* ordered Mg₀.₅Cd₀.₅Te(112̄0) (space group P3m1, trigonal), 9.3 Å film: HSE06@PBE conduction band minimum below the vacuum level 3.4 eV